Simulation summary

Calculations on MoS8Ta2W in P1 with optB86b-vdW (remark: doubtful: it includes the strain energy of another functional's geometry) yield a heat of formation of -1.11 eV per atom.

With DFT (r2SCAN), we obtain for AsKLi6O6 in R-3m a heat of formation of -1.98 eV per atom.